Calculated properties

| Formula | Symmetry | Theory | Result |
|---|---|---|---|
| Rb2KUO4 | C2/m | r²SCAN+U shifted to the HSE06 gap | refractive index at 589 nm (at 28° from a) 1.75; refractive index at 589 nm (along b) 1.84; refractive index at 589 nm (at 41° from c) 1.88 |
| ScTeBr | Pmmn | r²SCAN+rVV10 shifted to the HSE06 gap | refractive index at 589 nm (along a) 3.15; refractive index at 589 nm (along b) 3.37; refractive index at 589 nm (along c) 2.67 |